Simulation summary

We ran sX-LDA on ordered In₀.₂₅Al₀.₇₅As in Pmm2, No. 25 and found that its computed band gap is 1.67 eV. When Sn₄S₅Se₂Te in P3m1, No. 156 (-1.5% axial strain in the [11-20] direction) is calculated with LDA, the computed band gap is 0.00 eV. When Pb₅S₂SeTe₂ in I4mm, No. 107 (at 2 GPa) is calculated with HSE06, the computed band gap is 0.64 eV. When NaBaLaBr₆ in P3, No. 143 (+1% (0001) biaxial strain) is calculated with WC, the computed band gap is 2.98 eV.